Crystal & Theory & Shortest I-Mo distance (adsorbate I, surface Mo) [angstrom] & Longest C–H bond in the adsorbed species [angstrom] & C-I bond length of the adsorbed species [angstrom] \\
\hline
CH3I adsorbed on Mo(110) & rev-vdW-DF2 & 2.80 & 1.10 & 2.25 \\